gas-phase oxidative addition of HI to IrCl3 to form IrHCl3I; ωB97X-D3(BJ); Ir Hirshfeld charge (first reactant) 0.28 e; bond distance d(I–H) (reactant 2, reacting bond) 1.61 Å; Mayer bond order of the reacting I-H bond in the second reactant 0.99; Hirshfeld partial charge on the I atom of the second reactant -0.06 e